* orthorhombic Ca2 Hf1 O4 in Pbca, #61: DFT (r2SCAN) G 67 GPa, tensile modulus 173 GPa
* monoclinic Ir1 Se1 Sn1 in P2₁/c, #14: derived from HSE06, and from the study of doping limits (r2SCAN, against HSE06's band edges) doping-limit window width 1.79 eV